## Ir(acac)3* → Ir(CH3C(O)CC(CH3)O)(acac)2* + H* on O-modified Ir(211) (O coverage 5.5 nm⁻²), 1.82 nm² cell, acac: acetylacetonate
RPBE//rev-vdW-DF2 results
remark: the layer rearranges into a higher form than its reference, and a lower one may exist; the search may have missed a lower arrangement of the layer; the reactant is unbound in this method, so this means little
activation barrier from the adsorbed reactant: 1.20 eV

## reaction Ru(Me-amd)2(CO)2* → Ru(Me-amd)2(CO)* + CO* on Ru(10-15) precovered with 1.8 Me-amd per nm², 1.69 nm² cell, Me-amd: N,N'-dimethylacetamidinate
RPBE//rev-vdW-DF2 results
remark: the reactant is unbound in this method, so this means little
activation barrier from the adsorbed reactant: 0.71 eV

## CH3CCH2* → CH3CCH* + H* on the Al-terminated NiAl(100) surface
optB88-vdW//rev-vdW-DF2 results
remark: the same calculation in rev-vdW-DF2 missed its lab check
activation barrier from the adsorbed reactant: 0.48 eV

## elementary step Mo((CH3)3CN)2Cl2* → Mo((CH3)3CN)Cl2* + (CH3)3CN* on an B-precovered (24.0 nm⁻²) Mo(110) slab, 1.75 nm² of surface per periodic cell
RPBE//rev-vdW-DF2 results
remark: an adsorbed state may be short-lived; the barrier may be far too high, as the path may not begin at the reactant's lowest pose; the search may have missed a lower arrangement of the layer
activation barrier from the adsorbed reactant: 1.04 eV